First-principles data

(010)-oriented NiNbZrP surface (#11), 8.9 Å thin film by LDA (remark: doubtful: it includes the strain energy of another functional's geometry) => surface energy 2.6 J/m2
(100)-oriented Zn7Cu2La3 surface (#12), 8.8 Å thin film by HSE12s (remark: doubtful: it includes the strain energy of another functional's geometry) => surface energy 0.9 J/m2
Sc2RuAl3 (P63/mmc), (10-10) surface, 13.7 Å film by MACE-MPA-0 (machine-learned potential) => surface energy 1.4 J/m2
(11-20)-oriented FeSrO6I surface (#149), 10.4 Å thin film by BLYP (remark: not the ground state; doubtful: it includes the strain energy of another functional's geometry) => surface energy -0.1 J/m2
(100)-oriented CuNiZr2 surface (#11), 9.9 Å thin film by HSEsol+SOC (remark: doubtful: it includes the strain energy of another functional's geometry) => surface energy 2.2 J/m2
(10-10)-oriented Pd2Co3Fe surface (#164), 9.1 Å thin film by HSE06 (remark: doubtful: it includes the strain energy of another functional's geometry) => surface energy 1.7 J/m2
MgZrPdZn (F-43m), (110) surface, 18.3 Å film by PET-OMat-S (machine-learned potential) => surface energy 1.3 J/m2
(110)-oriented IrYCa surface (#216), 21.4 Å thin film by N12-SX (remark: doubtful: it includes the strain energy of another functional's geometry) => surface energy 0.9 J/m2
(11-20)-oriented Al3AgNi2 surface (#156), 8.3 Å thin film by r2SCAN => surface energy 1.4 J/m2
(110)-oriented GaSc3O surface (#63), 6.4 Å thin film by PBEsol => surface energy 1.6 J/m2
(001)-oriented PtCuSb surface (#64), 12.9 Å thin film by MACE-MPA-0 (machine-learned potential) => surface energy 1.0 J/m2
(100)-oriented SnInSr2 surface (#11), 18.7 Å thin film by HSE06 (remark: doubtful: it includes the strain energy of another functional's geometry) => surface energy 0.7 J/m2
WMoCrC3 (P3m1), (11-20) surface, 4.3 Å film by HSEsol (remark: doubtful: it includes the strain energy of another functional's geometry) => surface energy 4.0 J/m2
(0001)-oriented 1T-NiLi2O2 surface, 9.9 Å thin film by PBEsol => surface energy 0.4 J/m2
(010)-oriented Mn2GeO4 surface (#55), 9.3 Å thin film by HSE06 (remark: not the ground state) => surface energy 1.1 J/m2
KTlO (C2/m), (010) surface, 3.6 Å film by PBEsol => surface energy 0.3 J/m2
Ni6Ge2Si (P-62m), (10-10) surface, 22.2 Å film by HSE06 (remark: doubtful: it includes the strain energy of another functional's geometry) => surface energy 1.9 J/m2
(110)-oriented Heusler InPt2Sc surface, 6.9 Å thin film by HSE06 (remark: doubtful: it includes the strain energy of another functional's geometry) => surface energy 1.2 J/m2
(010)-oriented Rh2V surface (#62), 8.1 Å thin film by r2SCAN => surface energy 2.4 J/m2
(11-20)-oriented Ge3Si2C surface (#156), 9.3 Å thin film by r2SCAN (remark: doubtful: it includes the strain energy of another functional's geometry) => surface energy 1.0 J/m2
(110)-oriented MgSrBa2 surface (#99), 15.0 Å thin film by BEEF-vdW (remark: doubtful: it includes the strain energy of another functional's geometry) => surface energy 0.4 J/m2
(11-20)-oriented GdBaO2 surface (#166), 5.3 Å thin film by PBEsol+SOC => surface energy 1.2 J/m2
TaRu2 (I41/amd), (001) surface, 18.0 Å film by HSE06 (remark: doubtful: it includes the strain energy of another functional's geometry) => surface energy 2.8 J/m2
Ta4WRu (P4/mmm), (110) surface, 4.5 Å film by optB88-vdW (remark: doubtful: it includes the strain energy of another functional's geometry) => surface energy 3.0 J/m2
(001)-oriented Zn2YGe2 surface (#63), 7.9 Å thin film by PBEsol => surface energy 1.2 J/m2
(100)-oriented SnNiRhLaSb surface (#129), 4.4 Å thin film by PBEsol => surface energy 1.1 J/m2
Hf2WTiO8 (Imm2), (010) surface, 10.1 Å film by r2SCAN (remark: doubtful) => surface energy 0.9 J/m2
(101)-oriented Zn4PtY5 surface (#123), 6.9 Å thin film by PET-OMAD-S (machine-learned potential) => surface energy 1.2 J/m2
(110)-oriented Sn2Pb3SeTe4 surface (#139), 9.5 Å thin film by PET-OMAD-S (machine-learned potential) => surface energy 0.2 J/m2
(11-20)-oriented ordered ZrSb0.5P0.5 surface (#194), 9.5 Å thin film by SevenNet-l3i5 (machine-learned potential) => surface energy 1.4 J/m2
Cs2TiBr5I (I4mm), (100) surface, 7.7 Å film by LDA (remark: doubtful: it includes the strain energy of another functional's geometry) => surface energy 0.1 J/m2
Ag2CrO2 (P-3m1), (10-10) surface, 7.6 Å film by r2SCAN => surface energy 1.2 J/m2